Simulation summary

1. CdN2Si in P-6m2, on the lattice of ZnSiN2: LDA calculated band gap 0.00 eV
2. BrLi6O5P in F-43m, +1.5% biaxial strain in the (001) plane: TASK calculated band gap 8.10 eV
3. In7Sn2 in P-31m: rSCAN calculated band gap 0.00 eV
4. Mo2RuCo in P4/mmm: v2-sregTM calculated band gap 0.00 eV